wurtzite GaN (P63mc), F on N's site next to Fe on Ga's site, charge +1, spin 2, about Cs symmetry, nucleus: F with 3 Ga at 2.09 to 2.14 Å, part of the defect, 2.68 Å from the atom with the most spin by DFT-HSE06 (remark: in a test radical the isotropic part was over 25% off the all-electron value) → Fermi contact hyperfine constant for ¹⁹F -26.4 MHz, ¹⁹F dipolar hyperfine coupling T (A∥ = A_iso + 2T) 2.13 MHz